Simulation summary

Task: estimate the r2SCAN ΔSCF on r2SCAN+rVV10 geometries result for a Si atom (in Cl3Si; bonded to 3 Cl, and to 3 W of the surface) of the adsorbed product of the step SiCl4 → SiCl3* + Cl* on W(110) (clean surface) (coverage 0.88 × 10¹⁴ cm⁻²) (remark: its lab check passed, but had no case like this; the product may have lower forms).
Answer: core-level Si 2p3/2 binding energy (from the Fermi level, calibrated to one measured line) 101.31 eV

Q: What does transition-state theory on HSE06-D3(BJ)//r2SCAN+rVV10 give for the reaction O-In(acac)2* + H2O → O-In(OH)(acac)* + Hacac (co-reactant's ligand exchange; following O-H* + In(acac)3 → O-In(acac)2* + Hacac; the grafted In is bonded to one O and one OH of the surface) on α-cristobalite SiO2(101) with 4.9 single silanols per nm² (1.63 nm² cell) (remark: r2SCAN+rVV10 missed its lab check on barriers; a higher saddle may lie on the way; a lower path may exist; the products lie above the transition state)?
A: The log10 of the rate of crossing the barrier in s⁻¹ (from the gas at 1 Torr, per free site, 100 °C) is -0.2, the log10 of the rate of crossing the barrier in s⁻¹ (from the gas at 1 Torr, per free site, 200 °C) is 0.1, the log10 of the rate of crossing the barrier in s⁻¹ (from the gas at 1 Torr, per free site, 300 °C) is 0.3, the log10 of the rate of crossing the barrier in s⁻¹ (from the gas at 1 Torr, per free site, 400 °C) is 0.5, the log10 of the rate constant of crossing the barrier in s⁻¹ (from the adsorbed state, 100 °C) is 0.5 and the log10 of the rate constant of crossing the barrier in s⁻¹ (from the adsorbed state, 200 °C) is 3.1.

Task: estimate the r2SCAN+rVV10 result for a short-circuited Nb(111)/wurtzite Al0.67Sc0.33N(0001)/Nb(111) capacitor (single-domain ordered alloy film of 8 cation planes, less abundant cation in zigzag chains, atomically sharp contacts to bcc niobium strained to the film) (remark: not checked against measurements).
Answer: mean out-of-plane polar cation-anion offset in the bulk 0.50 Å

Q: What does B2GP-PLYP-D3(BJ)//ωB97X-D3(BJ) give for the gas-phase ion-pair formation e⁻ + Zr(OMe)3(OSiMe3) → Zr(OMe)3⁺ + OSiMe3⁻ + e⁻ (remark: not checked against measurements)?
A: The thermochemical threshold energy at 0 K is 8.68 eV.

Q: What does B3LYP-D4/C-PCM give for the second transition state in the aqueous cleavage of the B-O bond of BF2-OSi(OH)3 (a cluster model of borosilicate glass) by HF with HCl (3 further explicit waters, etchant at 1 mol/L, its parts already together, associative path; at this point: H transfer)?
A: The B-O distance (bond to the leaving group) is 1.525 Å and the magnitude of the imaginary frequency is 350 cm-1.

Task: estimate the detailed balance with unit sticking on optB88-vdW//rev-vdW-DF2 result for cyclo[CH(SiCl3)CHCHCHCH]* on Mo/Si-terminated MoSi2 (110) (tetragonal phase) (remark: the same calculation in rev-vdW-DF2 missed its lab check on binding energies; some starts fell apart, so it may be short-lived).
Answer: log10 of the desorption rate constant in s⁻¹ (200 °C) 1.1, log10 of the desorption rate constant in s⁻¹ (300 °C) 4.3 and log10 of the desorption rate constant in s⁻¹ (400 °C) 6.5

Task: estimate the optB88-vdW//rev-vdW-DF2 result for the reaction Ru(cod)(CO)3* → Ru(CO)3* + cod* on Ru(0001) precovered with 7.5 NH per nm² (1.59 nm² cell, cod: 1,5-cyclooctadiene) (remark: the same calculation in rev-vdW-DF2 missed its lab check on clean surfaces' barriers; the layer has a lower arrangement that the search missed; only an estimate, as no saddle converged).
Answer: energy of the transition state relative to the gas-phase reactant -0.83 eV and energy of the transition state less that on the clean surface, both relative to the gas 0.88 eV

Task: estimate the ωB97M-V//ωB97X-D3(BJ) result for the gas-phase formation of SiHCl2OCH2CH3 and H2 from SiH2Cl2 and CH3CH2OH by protonolysis (remark: this method missed its lab check on activation energies).
Answer: activation enthalpy at 298 K (from separated reactants, singlet path) 103.0 kJ/mol

Task: estimate the rev-vdW-DF2 result for cyclo[C(CH3)CH(SiI)CHCHCH] adsorbed on the mixed Sc/Si termination of ScSi(010), axes labelled c < a < b (remark: an adsorbate has partly split; some starts fell apart, so it may be short-lived).
Answer: net Bader charge on the adsorbate -1.44 e, work function change on adsorption (one adsorbate per 1.16 nm²) 0.73 eV and highest harmonic wavenumber of the adsorbate 3093 cm-1

Task: estimate the DD-PBE0 on HSE06 geometries result for a H interstitial defect paired with N replacing O (H_i–N_O) in alpha-quartz germanium dioxide (charge +1, spin 1/2, about C1 symmetry, nucleus: N with 1 H at 1.04 Å and 2 Ge at 1.91 to 1.92 Å, part of the defect and with the most spin).
Answer: isotropic ¹⁴N hyperfine coupling a 44.1 MHz, axial ¹⁴N hyperfine coupling b (A∥ = a + 2b) 44.3 MHz, quadrupole coupling eQVzz/h of ¹⁴N 3.71 MHz and net spin on the atom (in its Voronoi cell) 0.886 electrons

Q: What does LAK on r2SCAN geometries give for an In atom (bonded to 6 O; 3.89 Å from the defect) at an O vacancy holding one H (charge -1; as H on metal; the missing O was bonded to 3 In; nearest metals In at 1.8 Å, In at 2.1 Å, In at 2.4 Å, In at 3.4 Å and In at 3.6 Å) in amorphous indium zinc oxide with an atomic In:Zn ratio of 5:1 (remark: such values missed their lab check, which had only other elements; a learned potential made the glass; it may ionize in a larger cell; metals trap two of the electrons, and in HSE06 such forms are almost never as stable as charge +1; the sign means little, as η is near 1)?
A: The quadrupole coupling C_Q of ¹¹⁵In is 136 MHz.

Q: What does PBEsol ΔSCF on r2SCAN+rVV10 geometries give for a C atom (in C2H5Al; bonded to 3 H and Al) of reacted AlMe2Cl (split into C2H5Al (on Ta), H (on Ta) and Cl (on Ta)) on Ta(110) (clean surface) (coverage 0.81 × 10¹⁴ cm⁻²) (remark: not checked against measurements; other products may be lower; a charge-transfer final state, so the main line may lie higher)?
A: The core-level C 1s binding-energy shift (relative to C bonded to 3 H and Al in gaseous AlMe2Cl, after adding the adsorbate-free surface's work function) is -1.47 eV.

Task: estimate the r2SCAN+rVV10 result for the reaction O-H* + AlCl3 → O-AlCl2* + HCl (first ligand exchange) on β-Ga2O3(010), hydroxylated, terminal OH 5.8 nm⁻², bridging OH 5.8 nm⁻² (1.37 nm² surface cell) (remark: this method missed its lab check on barriers; a lower path may exist; the path ends above the lowest product, and the step's own rise may be far lower; the saddle may be that of another motion).
Answer: overall barrier (largest rise from any state to a later one, desorption included) 1.59 eV

Task: estimate the r2SCAN with a full core hole result for an O atom (neighbours Ga at 1.87 Å (which has 4 O), Ga at 1.92 Å (4 O), Ga at 2.12 Å (5 O); 3.95 Å from the defect) at an O vacancy (charge +2; the missing O was bonded to 1 In and 2 Ga; nearest metals Ga at 2.4 Å, In at 2.5 Å, Ga at 2.9 Å, Ga at 2.9 Å and Ga at 3.3 Å) in a-InGaZnO (In:Ga:Zn = 1:4:1) (remark: such values missed their lab check; a learned potential made the glass).
Answer: shift of the onset of the O K-edge absorption (relative to the same atom without the defect) -0.69 eV and shift of the centroid of the O K-edge absorption (relative to the same atom without the defect) -0.26 eV

Q: What does HSE06 on r2SCAN+rVV10 geometries give for Al0.75Sc0.25N (wurtzite), Mg content 2.08% and Hf content 2.08% of cation sites (σ = 0, Al34Sc12HfMgN48 SQS (one configuration), lowest path found for P reversal of 48 f.u., no constraint on the path)?
A: The calculated band gap (at the transition state) is 4.10 eV.

Task: estimate the HISS + one-dimensional multiphonon theory with HSE06 coupling result for Co replacing Ti (Co_Ti) in anatase (titanium dioxide) (net magnetization 3 μB (q = 0), 4 μB (q = -1), metastable geometry for q = 0) (remark: the same atoms are lower as another defect; the carrier changes its orbital on the way; the host also self-traps holes; from an extrapolated curve; such values missed their lab check badly, and real capture can be far faster).
Answer: direct multiphonon capture cross-section at 300 K (hole capture at charge -1) 5.5e-15 cm²

Task: estimate the RPBE//rev-vdW-DF2 result for CH3CH2OH* dissociation to CH3CH2O* + H* on O/Mo(110) with 10.7 O atoms/nm² (surface cell area 1.12 nm²) (remark: the layer rearranges into a lower form than its reference; the layer has a lower arrangement that the search missed).
Answer: reverse activation barrier from the separately adsorbed products 1.74 eV

Q: What does transition-state theory on PBEsol with r2SCAN+rVV10's prefactor give for a single Fe adatom at an A step (with a square microfacet) of Au(111) (remark: the same calculation in r2SCAN+rVV10 missed its lab check on barriers; the adatom is metastable, as it's lower once it enters or rearranges the surface; the prefactor is assumed, and may be tenfold off; only a scale, as the barrier is under 3 kT)?
A: The rate per path of descending the step by exchange (25 °C) is 4.4e+11 s⁻¹, the rate per path of descending the step by exchange (100 °C) is 5.9e+11 s⁻¹, the rate per path of descending the step by exchange (250 °C) is 8.5e+11 s⁻¹ and the rate per path of descending the step by exchange (400 °C) is 1e+12 s⁻¹.

Task: estimate the optB88-vdW//rev-vdW-DF2 result for H2 adsorbed on Rh(111) with a precoverage of 7.9 NH nm⁻² (surface cell area 1.01 nm²) (remark: a rough estimate, and no saddle).
Answer: energy to press the molecule through the layer, relative to the gas 0.30 eV

Task: estimate the r2SCAN+rVV10 result for ZrO2 (Pca2₁) doped with Sn at 6.25% of the cation sublattice (lattice-matched to the polar phase's (111) plane under +2% biaxial strain, own minimum-energy orientation, cation disorder from a single Zr30Sn2O64 SQS) (remark: not checked against measurements).
Answer: shortest edge of the pseudocubic cell 5.092 Å, middle edge of the pseudocubic cell 5.113 Å and longest edge of the pseudocubic cell 5.338 Å

Task: estimate the HSE06 (relaxed in HSE06) + transition-state theory with r2SCAN prefactors result for interstitial H in amorphous Ga-Zn oxide (Ga:Zn = 1:1) (mean over samples) (remark: a learned potential made the glass; the activation energy is too high, to judge by measurements).
Answer: log10 of the defect's diffusivity in cm²/s (at 100 °C, Fermi level at the conduction band minimum, with trapping at charge -1) -17.0 and log10 of the defect's diffusivity in cm²/s (at 200 °C, Fermi level at the conduction band minimum, with trapping at charge -1) -13.7

Q: What does r2SCAN+rVV10 give for CO on the clean (11-20) surface of 4H-polytype SiC (0.93 intact molecules per nm²)?
A: The deformation energy of the surface is 1.48 eV, the deformation energy of the adsorbate is 1.88 eV, the interaction energy of the deformed adsorbate and surface is -4.75 eV, the nonlocal dispersion term of the adsorption energy is -0.16 eV, the zero-point energy change on adsorption is 0.12 eV and the highest harmonic wavenumber of the adsorbate is 1410 cm-1.

Q: What does r2SCAN give for a Si3≡C• dangling bond near the SiO2/4H-SiC polar-face interfaces, model 2 (0.8 Å into the 4H-SiC from interface 2, the C face, (000-1), of 4H-SiC against SiO2, total charge 0, reaction: C• + H2 → C-H + H) (remark: one path at one site in one model; the same calculation in HSE06 missed its lab check)?
A: The energy of the final state relative to the neutral dangling bond alone and H2 in the gas is 0.78 eV and the reaction energy from separated reactants to separated products is 0.29 eV.

Q: What does optB86b-vdW give for the GaSe-type In2SeTe bilayer (upper layer Se-In-In-Te, lower layer Te-In-In-Se, from the bottom) sliding from AbbA BccB to AbbA CaaC stacking (stacking sequence read from the bottom up, capital letters denote anions) (remark: not checked against measurements)?
A: The lattice constant (fixed at the lone layer's) is 4.169 Å, the change in the electrostatic potential step (vacuum above minus below) is -36.7 mV, the switchable 2D polarization (half the magnitude of the change in the vertical dipole per area) is 0.162 pC/m, the 2D elastic constant C11 of one layer is 47.5 N/m and the 2D elastic constant C12 of one layer is 12.4 N/m.